{"formula": "orthorhombic Mn₂FeNi", "sg": "Pmm2", "case": "at 2 GPa", "xc": "r²SCAN", "d_max from Ni to its first coordination shell [Å]": 2.497, "ΔV/V_0 [%]": -0.664}
{"formula": "La2Ir2Ni", "sg": "Immm", "case": "+3% biaxial strain in the (001) plane", "xc": "r²SCAN", "d_max from Ni to its first coordination shell [Å]": 2.611, "perpendicular strain ε_⊥ along the (001) normal [%]": -2.530}
{"formula": "orthorhombic TiNi₂", "sg": "Cmcm", "case": "-1% uniaxial strain along [010]", "xc": "r²SCAN", "d_max from Ni to its first coordination shell [Å]": 2.717, "mean lateral strain ε_lat [%]": 0.361}
{"formula": "wolframite-type nickel molybdate", "sg": "P2/c", "case": "-1% biaxial strain in the (010) plane", "xc": "HSE06", "remark": "not the ground state", "d_max from Ni to its first coordination shell [Å]": 2.116, "perpendicular strain ε_⊥ along the (010) normal [%]": 0.976}
{"formula": "NiAu2CuSn2", "sg": "Immm", "case": "+0.75% uniaxial strain along [001]", "xc": "r²SCAN", "d_max from Ni to its first coordination shell [Å]": 2.876, "mean lateral strain ε_lat [%]": -0.302}
{"formula": "monoclinic Ni₃Sn₄", "sg": "C2/m", "case": "at 20 GPa", "xc": "r²SCAN", "d_max from Ni to its first coordination shell [Å]": 2.624, "ΔV/V_0 [%]": -12.14}
{"formula": "Pt2Mo-type VNi2", "sg": "Immm", "xc": "r²SCAN", "d_max from Ni to its first coordination shell [Å]": 2.535}
{"formula": "D0a NbNi₃", "case": "+2% uniaxial strain along [010]", "xc": "r²SCAN", "d_max from Ni to its first coordination shell [Å]": 2.683, "mean lateral strain ε_lat [%]": -0.562}
{"formula": "orthorhombic NiAuIn", "sg": "Imma", "case": "+2% uniaxial strain along [010]", "xc": "r²SCAN", "d_max from Ni to its first coordination shell [Å]": 2.758, "mean lateral strain ε_lat [%]": -0.670}
{"formula": "V4Ni", "sg": "C2/m", "case": "-1.5% biaxial strain in the (001) plane", "xc": "r²SCAN", "d_max from Ni to its first coordination shell [Å]": 2.962, "perpendicular strain ε_⊥ along the (001) normal [%]": 1.836}
{"formula": "monoclinic Nb₆Pt₃CuNi₂", "sg": "C2/m", "case": "at 10 GPa", "xc": "r²SCAN", "d_max from Ni to its first coordination shell [Å]": 2.769, "ΔV/V_0 [%]": -4.085}
{"formula": "orthorhombic TiTaNi₂Al₄", "sg": "Pmm2", "case": "-1% uniaxial strain along [001]", "xc": "r²SCAN", "d_max from Ni to its first coordination shell [Å]": 2.906, "mean lateral strain ε_lat [%]": 0.298}
{"formula": "orthorhombic nickel germanide", "xc": "r²SCAN", "d_max from Ni to its first coordination shell [Å]": 2.833}
{"formula": "orthorhombic Nb₄Ni", "sg": "Fmmm", "case": "at 4 GPa", "xc": "r²SCAN", "d_max from Ni to its first coordination shell [Å]": 2.881, "ΔV/V_0 [%]": -2.094}
{"formula": "orthorhombic CaLaNiCu", "sg": "Amm2", "case": "-4.5% uniaxial strain along [001]", "xc": "r²SCAN", "d_max from Ni to its first coordination shell [Å]": 2.519, "mean lateral strain ε_lat [%]": 1.552}
{"formula": "orthorhombic V₅Ni", "sg": "Cmmm", "case": "at 3 GPa", "xc": "r²SCAN", "d_max from Ni to its first coordination shell [Å]": 2.983, "ΔV/V_0 [%]": -1.426}
{"formula": "orthorhombic FeNi₄", "sg": "Immm", "xc": "r²SCAN", "d_max from Ni to its first coordination shell [Å]": 2.518}
{"formula": "orthorhombic V₂Co₃Ni", "sg": "Cmmm", "case": "at 5 GPa", "xc": "r²SCAN", "d_max from Ni to its first coordination shell [Å]": 2.467, "ΔV/V_0 [%]": -1.858}
{"formula": "monoclinic NiPt₂Au₉", "sg": "C2/m", "case": "+3% biaxial strain in the (001) plane", "xc": "r²SCAN", "d_max from Ni to its first coordination shell [Å]": 2.951, "perpendicular strain ε_⊥ along the (001) normal [%]": -3.752}
{"formula": "orthorhombic Y₂Ni₂Ga", "sg": "Immm", "case": "-1.5% biaxial strain in the (001) plane", "xc": "r²SCAN", "d_max from Ni to its first coordination shell [Å]": 2.924, "perpendicular strain ε_⊥ along the (001) normal [%]": 1.875}
{"formula": "orthorhombic MnNiO₂", "sg": "Cmmm", "xc": "PBEsol", "d_max from Ni to its first coordination shell [Å]": 2.183}
{"formula": "orthorhombic Sc₂Ni₂Ge", "sg": "Immm", "xc": "r²SCAN", "d_max from Ni to its first coordination shell [Å]": 2.792}
{"formula": "orthorhombic SmNi₂P₂", "sg": "Fmmm", "xc": "PBEsol", "d_max from Ni to its first coordination shell [Å]": 2.260}
{"formula": "orthorhombic Mg₃Y₆Cu₂Ni", "sg": "Cmmm", "case": "-0.5% biaxial strain in the (010) plane", "xc": "r²SCAN", "d_max from Ni to its first coordination shell [Å]": 2.936, "perpendicular strain ε_⊥ along the (010) normal [%]": 0.451}
{"formula": "Sc2Ni2Si", "sg": "Immm", "case": "-0.75% biaxial strain in the (001) plane", "xc": "r²SCAN", "d_max from Ni to its first coordination shell [Å]": 2.762, "perpendicular strain ε_⊥ along the (001) normal [%]": 0.773}
{"formula": "Nb5Ni", "sg": "Cmmm", "case": "at 15 GPa", "xc": "r²SCAN", "d_max from Ni to its first coordination shell [Å]": 3.225, "ΔV/V_0 [%]": -6.941}